First-principles data

## polar o-phase (Pca21) Hf0.5Zr0.5O2 (101) film with 8 layers of metal ions and vacuum on both sides, polar axis c, Hf and Zr in alternate planes, with 1 × (O replaced by 2 Cl) on each face per 37 Å² cell
r2SCAN+rVV10 results
remark: the same calculation in HSE06 missed its lab check; it may have no barrier to the lower form; only metastable; the k-mesh can miss a band edge
bulk-referenced IP on the positive side of the polarization: 7.73 eV
ionization energy from the bulk VBM at the negative polar surface: 9.53 eV

## CHCHO(ads) → CHCO(ads) + H(ads) on the Ir(100) surface
RPBE//rev-vdW-DF2 results
remark: not checked against measurements
energy change of the surface reaction, each species adsorbed on its own: -0.39 eV

## clean strained Si(001)-(2×1), ε_∥ = +3.0%, reaction Te (adatom) + Si (top layer) → Te (top layer) + Si (adatom) (incorporation of an adatom), 2.51 nm² cell
r2SCAN+rVV10 results
remark: includes a rearrangement of the surface
mean length of the bonds between tellurium in the uppermost layer and neighbouring host atoms: 2.68 angstrom

## *Ti(CH3)Cl3 + *H → *TiCl3 + *CH4 on the mixed Si/Ti-terminated Ti5Si3(0001) surface
r2SCAN+rVV10//rev-vdW-DF2 results
remark: this method puts whole depositions too far uphill; run without spin, with rev-vdW-DF2's change with spin added; the program warned about an electronic state
energy change of the surface reaction, each species adsorbed on its own: -0.05 eV

## the gas-phase ligand exchange W(CH3)6 + SiH2Cl2 → W(CH3)5Cl + SiH2ClCH3
ωB97X-D3(BJ) results
r(W–C) of the reacting bond in the first reactant: 2.13 angstrom
Mayer's bond order for the reacting tungsten-carbon bond in the first-listed reactant: 1.09
W partial charge in the first reactant (Hirshfeld scheme): 0.64 e
bond distance d(Si–Cl) (reactant 2, reacting bond): 2.04 angstrom
Mayer bond index for the Si-Cl bond that reacts in the second reactant: 1.18
q(Si) (Hirshfeld, second reactant): 0.35 e

## tetragonal Al3Ti in I4/mmm, freestanding 1.37 nm thick membrane with (112) surface orientation, made, D022 structure, 6 atomic layers, 300 K, current along [1-10]
r2SCAN results
remark: not checked against measurements; magnetic here, unlike the bulk, perhaps spuriously; functionals differ widely on its moments
ballistic conductance normalised to width: 5.07 G₀/nm
ballistic Landauer conductance per cross-sectional area G/A: 0.286 ×10¹⁵ S/m²
bulk-normalized ballistic conductance per area: 0.580
electrical conductivity normalized to the bulk value for the same constant relaxation time: 0.273
G↑/(G↑ + G↓) in the ballistic limit (↑ = majority spin): 43 %

## OH-terminated anatase TiO2(001) with 4.7 terminal OH groups per nm², reaction O-H* + Ti(OEt)4 → O-Ti(OEt)3* + EtOH (first ligand exchange), 1.28 nm² cell
r2SCAN+rVV10 results
remark: other bonds change too; the path is probably at a poor site
d(Ti-O) of the new bond, product: 1.90 angstrom

## amorphous In-Ga-Zn-O (In:Ga:Zn = 3:2:1), In atom (bonded to 5 O at 2.03 to 2.29 Å), defect-free, quenched sample 6
r2SCAN results
remark: such values missed their lab check, which had only other elements; a learned potential made the glass
¹¹⁵In quadrupole coupling C_Q (eQV_zz/h): 174 MHz
η (EFG): 0.78

## RuAl(110) with 4.0 Cl per nm² on its terrace, etch step *RuCl2 + *Cl → RuCl3(g) (the Ru is an adatom, and takes Cl from the terrace), 1.00 nm² cell
transition-state theory on RPBE//r2SCAN+rVV10 results
remark: not checked against measurements; its electronic state is in doubt; r2SCAN+rVV10's magnetism here may be an artefact; the products lie above the transition state
log10 of the rate constant for crossing the barrier (in s⁻¹) at 25 °C: -1.4
log10 of the rate constant for crossing the barrier (in s⁻¹) at 250 °C: 4.7
log10 of the rate constant for crossing the barrier (in s⁻¹) at 600 °C: 7.9

## RuO4 adsorbed on F-terminated Si(100)-(2×1) with one F per dimer atom, coverage 0.85 per nm², intact
r2SCAN+rVV10 results
remark: at best metastable, as a reacted form is lower in r2SCAN+rVV10
energy cost of deforming the surface to its adsorbed geometry: 0.03 eV
adsorbate contribution to the deformation energy: 0.02 eV
interaction term of the adsorption energy, with adsorbate and surface in their deformed geometries: -0.61 eV
nonlocal vdW term of the adsorption energy: -0.28 eV
ZPE change on adsorption: 0.02 eV
highest normal-mode wavenumber of the adsorbate in the harmonic approximation: 988 cm⁻¹

## the reaction Cu(P(CH3)3)(acac)* → Cu(P(CH3)3)* + acac* on Al-terminated θ-CuAl2(001) precovered with 5.5 CH3 per nm², 1.83 nm² cell, acac: acetylacetonate
RPBE//rev-vdW-DF2 results
remark: the surface itself rearranges; the layer rearranges into a higher form than its reference, and a lower one may exist; only an estimate, as no saddle converged
E_a,app (from the gas-phase reactant): 0.53 eV

## cleavage of the Si–Cl bond in Si(SiH3)3–Cl (a cluster model of halogen-etched silicon) by HF in aqueous solution, no further explicit waters, etchant at 1 mol/L, direct path with no adduct
r2SCAN-D4/SMD//B3LYP-D4 results
remark: this method missed its lab check
effective activation Gibbs energy at 25 °C (maximum rise above the lowest preceding minimum, reactants included): 147.0 kJ mol⁻¹
common logarithm of the transition-state theory (TST) rate per bond per second in 1 molar etchant at 25 °C: -13.0

## gas-phase abstraction Ir(EtCp)(CO)2 + O → Ir(cyclo[C(CHCH3)CHCHCHCH])(CO)2 + OH
ωB97X-D3(BJ) results
r(C–H) of the reacting bond in the first reactant: 1.10 angstrom
Mayer's bond order for the reacting carbon-hydrogen bond in the first-listed reactant: 0.94
Ir partial charge in the first reactant (Hirshfeld scheme): 0.04 e
Hirshfeld atomic charge of the carbon at the reaction centre in the first reactant: -0.07 e

## interstitial C near the interface of nitrided SiO2 on the polar faces of 4H-SiC, 1.8 Å into the amorphous SiO2 from interface 1, the Si face, (0001), of 4H-SiC against nitrided SiO2, bonded to 1 C + 1 H at charge +2, bonded to 1 C + 2 Si at charge -2
HISS results
remark: one site in one model; one charge is only metastable; not converged with the cell's size; the same calculation in HSE06 missed its lab check
E_t − E_v (-1/-2), 4H-SiC: 3.86 eV

## amorphous Ga-Zn oxide (Ga:Zn = 1:1), O atom (neighbours Ga at 1.92 Å (which has 4 O), Ga at 1.94 Å (4 O), Ga at 2.02 Å (4 O), Zn at 2.05 Å (4 O); 3.96 Å from the defect) at an O vacancy (charge +2; the missing O was bonded to 2 Ga and 1 Zn; nearest metals Ga at 2.0 Å, Ga at 2.1 Å, Zn at 2.5 Å, Ga at 3.3 Å and Ga at 3.4 Å)
HSE06 ΔSCF on r2SCAN geometries results
remark: not checked against measurements; a learned potential made the glass; without the cell's charged background, about 0.2 eV higher per unit of positive charge
O 1s core-level shift (CLS) from the mean O binding energy in the pristine film: 1.06 eV

## cubic AlCo in Pm-3m, site-exchange disorder, long-range order parameter 0.91, where 1 is ordered and 0 random, begun with parallel moments
PBEsol results
remark: from only two cells; a cell was relaxed with other moments than it ended with
smallest nearest-neighbour separation between aluminum atoms: 2.50 angstrom
smallest separation between any aluminum atom and its nearest cobalt neighbour: 2.30 angstrom
smallest nearest-neighbour separation between cobalt atoms: 2.37 angstrom

## regular O atom near the interface of HfO2 on Si(001), 0.1 Å into the amorphous HfO2 from interface 2, the lower (001) face of Si against HfO2, total charge +1, reaction: H in a bond of the channel → H on the interface's O
r2SCAN + harmonic transition-state theory results
remark: one path at one site in one model; an end point may not be fully relaxed; more than one step, with one saddle converged; only H's modes are counted; no tunnelling; not checked against measurements
forward-rate isotope ratio, H over D, at T = 125 °C: 2.4
forward-rate isotope ratio, H over D, at T = 400 °C: 1.8

## amorphous GaZnO_x (Ga/Zn = 1/2), Ga atom (bonded to 3 O and 1 H; to 4 O without the defect; 1.74 Å from the defect) at an O vacancy holding one H (charge +1; as H on metal; the missing O was bonded to 3 Ga; nearest metals Ga at 1.8 Å, Ga at 1.9 Å, Ga at 2.5 Å, Zn at 3.4 Å and Zn at 3.6 Å)
LAK on r2SCAN geometries results
remark: such values missed their lab check; a learned potential made the glass; includes a lasting rearrangement of the glass
⁷¹Ga QCC (C_Q): 31.4 MHz

## amorphous In-Ga-Zn-O (In:Ga:Zn = 5:1:6), O atom (bonded to 4 Zn; 3.08 Å from the defect) at an O vacancy holding two H (charge +2; as one H on metal and a hydroxyl; the missing O was bonded to 1 In and 2 Zn; nearest metals Zn at 1.9 Å, Zn at 2.0 Å, In at 2.2 Å, Zn at 2.7 Å and Zn at 3.1 Å)
HSE06 on r2SCAN geometries results
remark: such values missed their lab check; a learned potential made the glass
electric quadrupole coupling constant C_Q of the O-17 nucleus: -2.11 MHz

## pristine (0001) surface of hexagonal La2O3, ordered monolayer of the phosphonic acid C8H19O3P (R-PO(OH)2 → RPO3H* + H*, R = octyl, H* on a surface anion), 3.74 molecules per nm², 2 per cell
optB88-vdW on rev-vdW-DF2 geometries results
remark: this kind of calculation missed its lab check; such changes were mostly too negative; protons moved, so the layer isn't quite the equation's product; includes a rearrangement of the surface
ΔΦ (vacuum level shift, no band bending): -0.80 eV

## oxidation of SiH2(OH)-SiH3 (a cluster analogue of silicon) at its Si-Si linkage by H2O2 plus HF in aqueous media, 3 further explicit waters, etchant at 1 mol/L, its parts already together, multistep oxidation
LC-ωPBE-D3(BJ)/SMD//B3LYP-D4 results
remark: this method missed its lab check; the change with temperature is unreliable
decadic logarithm of the Eyring–Polanyi rate per bond in s⁻¹ at 80 °C with the pre-formed etchant complex at 1 mol dm⁻³: -6.0

## bare Cu2O(111), O atom (bonded to C, and to Cu of the surface; accepting an H bond from O) of intact adsorbed acetylacetone (enol), coverage 0.81 per nm²
r2SCAN ΔSCF on r2SCAN+rVV10 geometries results
remark: not checked against measurements; another termination may be more stable; the surface is metastable, as it has a lower form; includes a rearrangement of the slab
initial-state part of the O 1s shift (relative to O bonded to C in gaseous Hacac): 2.12 eV

## α-cristobalite SiO2(101) with 4.9 single silanols per nm², reaction O-Co(C5H5)* + HCOOH → O-Co(O2CH)* + CpH (co-reactant's ligand exchange; following O-H* + CoCp2 → O-Co(C5H5)* + CpH; the grafted Co is bonded to one O and one OH of the surface), 1.63 nm² cell
HSE06-D3(BJ)//r2SCAN+rVV10 results
remark: r2SCAN+rVV10 missed its lab check on barriers; a lower path may exist; a spin crossing wasn't calculated; the reference surface isn't in its lowest form
reverse reaction barrier relative to the adsorbed product state: 0.22 eV

## hydroxylated α-Al2O3(0001), with 15.3 bridging OH per nm², reaction O-H* + SiH3Me → O-SiH2Me* + H2 (first ligand exchange), 1.37 nm² cell
r2SCAN+rVV10 results
zero-point energy correction to the activation barrier from the adsorbed state: -0.12 eV
ΔE_ZPE of the TS, referenced to infinitely separated reactants: -0.08 eV
ZPE contribution to the adsorption energy of the intact reactant: 0.04 eV
reaction zero-point energy change ΔZPE (infinitely separated reactants to infinitely separated products): -0.16 eV